First-principles data

r2SCAN+rVV10 predicts that AlGeSe (R-3m) has an E_f of -0.58 eV/atom.
Experiment gives CuNb2O6 (phase not stated) a density of 5.6 g/cm³. HSE06 predicts that copper niobate (CuNb2O6) (P21/c) has a calculated smallest valence-to-conduction band separation at the same k-point of 3.72 eV, a density ρ of 5.23 g/cc and an energy above the convex hull of competing phases of 30 meV per atom.
r2SCAN+rVV10 gives BiB2Se4 (P4/nnc) an average volume per atom of 22.2 Å³/atom.
HSE06 gives Na6VO4(O2)2 (P21/m) (remark: the magnetic order is undecided) a net spin moment of 0.07 μ_B/atom.
r2SCAN with the RPA's correction predicts that a neutral In vacancy in InGaAs2 (I-42d) has a V_In formation energy (RPA-corrected) of 3.75 eV.
r2SCAN gives Y3AlO6(110) surface (Cmc21) an ionization potential (semilocal DFT) of 5.47 eV and an electron affinity χ from a semilocal functional of 0.36 eV.
r2SCAN+rVV10 predicts that bismuth disulfide (BiS2) (C2/m) has an area-normalized exfoliation energy of 28.4 meV Å⁻² and an exfoliation energy without dispersion correction of 12.9 meV Å⁻².
PBEsol gives Ti13Rh4Pt15N6 (Pm-3m) a bulk modulus of 259 GPa.
r2SCAN predicts that Y2HfN3 (R-3m) has an average volume per atom of 13.4 Å³/atom.
r2SCAN predicts that RbBa2Sr2Ca2H5S4 (Ccce) has a net spin moment of 0.00 μ_B/atom.
r2SCAN gives YHf2WRe5(310) surface (C2221) an E_vac − EF of 3.71 eV.
PBEsol predicts that La11Se12S4 (P-4) has a net spin moment of 0.00 μ_B/atom.
r2SCAN gives Cs2BaSrI6 (P21/c) a net spin moment of 0.00 μ_B/atom.
r2SCAN predicts that ordered NiGe0.5Si0.5 (Pmmn) has a net spin moment of 0.00 μ_B/atom.
In experiments on Cu2O (cuprite, Pn-3m), the formation enthalpy is -168.6 kJ/mol (298 K). r2SCAN+U+rVV10 gives cuprous oxide (Cu2O) (C2/m) an E_f of -0.55 eV/atom.
r2SCAN gives Mn2TiN3 (I4/mmm) a net spin moment of 0.00 μ_B/atom.